DFT results

r2SCAN gives CaNi<sub>2</sub>Al (P6<sub>3</sub>/mmc, hexagonal) a states at the Fermi level per eV per atom of its element (Ca 3d) of 0.25, a states at the Fermi level per eV per atom of its element (Ni 3d) of 0.54 and a states at the Fermi level per eV per atom of its element (Al 3p) of 0.54. r2SCAN gives Hf<sub>2</sub>Ti<sub>4</sub>Ge<sub>3</sub>N<sub>3</sub> (C2/c, monoclinic) a states at the Fermi level per eV per atom of its element (Hf 5d) of 0.45, a states at the Fermi level per eV per atom of its element (Ti 3d) of 0.93, a states at the Fermi level per eV per atom of its element (Ge 4s) of 0.028, a states at the Fermi level per eV per atom of its element (Ge 4p) of 0.21 and a states at the Fermi level per eV per atom of its element (N 2p) of 0.070. r2SCAN predicts that Sc3HfIr4 (I4/mmm) has a states at the Fermi level per eV per atom of its element (Sc 3d) of 0.23, a states at the Fermi level per eV per atom of its element (Hf 5d) of 0.31 and a states at the Fermi level per eV per atom of its element (Ir 5d) of 0.58. r2SCAN predicts that FePd<sub>5</sub>S (P4/mmm, tetragonal) has a states at the Fermi level per eV per atom of its element (Fe 3d) of 0.77, a states at the Fermi level per eV per atom of its element (Pd 4d) of 0.33 and a states at the Fermi level per eV per atom of its element (S 3p) of 0.43.